diamond cubic Si (#227), gold-tellurium pair (AuSi–TeSi), ground-state structure at each charge state q | HSE06 (remark: a charge isn't stable at this strain) | change in defect formation energy at -2% biaxial strain in the (001) plane, most favorable orientation, charge state -1, Fermi level at the VBM: 131 meV | change in defect formation energy at +2% biaxial strain in the (001) plane, most favorable orientation, charge state -1, Fermi level at the VBM: -428 meV
a-Ga-Zn-O (cation ratio Ga:Zn = 1:5), O atom (bonded to 1 Ga and 3 Zn; 2.61 Å from the defect) at an O vacancy (charge +2; the missing O was bonded to 5 Zn; nearest metals Zn at 2.3 Å, Zn at 2.3 Å, Zn at 2.4 Å, Zn at 2.6 Å and Zn at 2.7 Å) | LAK on r2SCAN geometries (remark: such values missed their lab check; a learned potential made the glass; includes a lasting rearrangement of the glass) | nuclear quadrupole coupling constant C_Q of ¹⁷O: -2.69 MHz
the transition state of the gas-phase ligand exchange Pt(CH3)3Cp + SiH3N(CH3)2 → Pt(N(CH3)2)(CH3)2Cp + SiH3CH3, singlet path | ωB97X-D3(BJ) | imaginary-mode wavenumber (magnitude): 132 cm⁻¹ | r_Pt–Si (extra reactant–reactant bond): 2.77 angstrom | Pt-Si MBO (additional reactant–reactant bond): 0.15 | Σq_Hirshfeld (atoms of reactant 1): 0.19 e
Al2O3/4H-SiC(0001) interface, O atom (bonded to 2 Al at 1.71 to 1.77 Å with an angle of 111°; 4.7 Å from the defect's centre; 3.1 Å into the amorphous Al2O3 from the interface at the Si face (0001) of 4H-SiC) at interstitial H (charge -1; 2.9 Å into the amorphous Al2O3 from the interface at the Si face (0001) of 4H-SiC) in a stack | PBEsol ΔSCF on HSE06 geometries (remark: atoms' shifts narrowly missed their lab check; one small model of the interface; includes a wider rearrangement of the stack) | change in the same atom's O 1s binding energy on introducing the defect: -0.68 eV | initial-state contribution to the O 1s core-level shift relative to the same atom without the defect: -0.78 eV | final-state (screening) contribution to the O 1s binding energy shift relative to the same atom in the defect-free structure: 0.10 eV
clean GaAs(110) surface, surface As atom (bonded to 3 Ga, and to C of the adsorbate; 0.4 Å below the adsorbate-free surface's top heavy atom) beside intact adsorbed hexafluoroacetylacetone (enol), surface coverage 0.74 nm⁻² | r2SCAN on r2SCAN+rVV10 geometries | As Bader charge (ground state): -0.30 e | q_Bader(As) with the core hole (hole charge included): -0.42 e
rutile SnO2 (P42/mnm), N on O's site next to N on O's site, charge -1, spin 1/2, about Cs symmetry, nucleus: Sn with 5 O at 2.05 to 2.08 Å and 1 N at 2.11 Å, 2.11 Å from the atom with the most spin, mean of 2 alike | DD-PBE0 on HSE06 geometries | Voronoi spin population of the atom: -0.005 electrons
anatase (TiO2), nickel substitutional on titanium (NiTi), total magnetization (μB): 0 for q = 0, 1 for q = -1 | HSE06 (remark: the same atoms are lower as another defect; such energies were too low in their lab check) | vertical emission energy for recombination of a conduction band electron with the defect in charge state 0: 1.60 eV | vertical photoionization energy for electron emission from charge state -1: 3.49 eV
amorphous In-Ga oxide (In:Ga = 1:2), O atom (bonded to 1 In and 2 Ga; 1.95 Å from the defect) at interstitial H (charge -1; as a hydroxyl; nearest metals Ga at 2.5 Å, In at 2.7 Å, Ga at 2.8 Å, Ga at 3.0 Å and In at 3.1 Å) | r2SCAN (remark: not checked against measurements; a learned potential made the glass; metals trap two of the electrons, and in HSE06 such forms are almost never as stable as charge +1; without the cell's charged background, about 0.2 eV higher per unit of positive charge; with the core hole its sign may differ) | initial-state contribution to the O 1s binding energy shift from the average over O atoms in the defect-free film: 0.13 eV | initial-state chemical shift of the O 1s XPS binding energy from the same atom's defect-free value: -0.29 eV